Task: estimate the r²SCAN+rVV10 result for tetragonal Sr₂IrN (space group I-42d, #122).
Answer: volume per atom 26.5 Å^3/atom

Task: estimate the r²SCAN result for monoclinic YMn₈Fe₄ (space group Cm, #8).
Answer: volume per atom 14.3 Å^3/atom

Q: What does r²SCAN+rVV10 give for triclinic C₁₃H₁₀N₂O₄ (space group P-1, #2)?
A: The volume per atom is 9.3 Å^3/atom.

Task: estimate the r²SCAN+rVV10 result for Na2ScPuSe4 (space group P2/m).
Answer: volume per atom 24.6 Å^3/atom

Task: estimate the r²SCAN result for tetragonal BaMgZnSi₂ (space group I-4m2, #119).
Answer: volume per atom 22.1 Å^3/atom

Q: What does r²SCAN give for trigonal K₃PuV₂O₈ (space group P-3m1, #164)?
A: The volume per atom is 16.8 Å^3/atom.

Task: estimate the r²SCAN result for orthorhombic Mg₂Ag₃Au₃ (space group Immm, #71).
Answer: volume per atom 17.5 Å^3/atom

Q: What does r²SCAN+rVV10 give for Zr3PoCl7 (space group P1)?
A: The volume per atom is 28.4 Å^3/atom.

Q: What does r²SCAN give for orthorhombic Cd₂URuO₈ (space group Cmmm, #65)?
A: The volume per atom is 13.3 Å^3/atom.

Q: What does r²SCAN give for monoclinic BaAgMgF₆ (space group C2/m, #12)?
A: The volume per atom is 14.8 Å^3/atom.

Task: estimate the r²SCAN result for hexagonal Sc₃Co₂In₄ (space group P-6, #174).
Answer: volume per atom 19.1 Å^3/atom

Q: What does r²SCAN+rVV10 give for CuPSe3 (space group R-3)?
A: The volume per atom is 21.7 Å^3/atom.